| compound | space group | functional | result |
|---|---|---|---|
| Mn₂IrN | P-6m2 | r2SCAN | sizes of spin moments (with spin-orbit coupling, Mn) 3.02 μB |
| Hf₂FeIn | P4/mmm | r2SCAN | elastic constant (C11) 192 GPa; elastic constant (C12) 66.0 GPa; elastic constant (C13) 103 GPa; elastic constant (C33) 154 GPa; elastic constant (C44) 51.1 GPa; elastic constant (C66) 62.3 GPa |
| KZnGaCl₄ | P2₁/m | r2SCAN+rVV10 | electron effective mass 0.78 m_e |
| AgIn₂Te₄ | I-4 | r2SCAN+rVV10 | reflectance (450 nm) 32 %; reflectance (550 nm) 32 %; reflectance (633 nm) 24 %; reflectance (650 nm) 23 % |
| TiNbCu | P2₁/m | r2SCAN | magnetic moment 0.15 μB/atom |
| Sc₅NS₄ | I4/m | r2SCAN | shear modulus 67.6 GPa; Young's modulus 167 GPa; Poisson ratio 0.24; density 3.69 g/cm³; hydrostatic bulk modulus 106 GPa; universal anisotropy index 0.32 |
| NaNp₂F₉ | Pnma | r2SCAN+U | magnetic moment 0.50 μB/atom |
| Sr₃AsN | Pnma | r2SCAN+rVV10 shifted to the HSE06 gap | refractive index at long wavelengths 2.58; electronic permittivity 6.63; refractive index at 589 nm 2.91; birefringence at long wavelengths 0.029; birefringence at 589 nm 0.056; onset of direct absorption at 1 per μm 1.76 eV |
| ScRu₂IrC | P4/mmm | r2SCAN | electrons per atom (filled shells, Sc 3d) 1.7; band centre from the Fermi level (filled shells, Sc 3d) -2.57 eV; electrons per atom (filled shells, Ru 4d) 7.1; band centre from the Fermi level (filled shells, Ru 4d) -2.63 eV; electrons per atom (filled shells, Ir 5d) 7.7; band centre from the Fermi level (filled shells, Ir 5d) -3.59 eV |
| Ca3ScSe4 | P4/mmm | r2SCAN | plasma frequency 2.54 eV; rms Fermi velocity 4.67 ×10⁵ m/s; resistivity times mean free path 37.0 ×10⁻¹⁶ Ω m²; lowest plasma frequency 1.45 eV; highest plasma frequency 2.93 eV; resistivity times mean free path along best axis 28.6 ×10⁻¹⁶ Ω m² |
| Ba2AlCrTe5 | Cmc21 | r2SCAN+rVV10 | elastic constant (C44) 13.7 GPa; elastic constant (C55) 30.0 GPa; elastic constant (C66) 19.8 GPa |
| Sc₄CNS₂ | P-3m1 | r2SCAN | resistivity times mean free path along worst axis 166 ×10⁻¹⁶ Ω m² |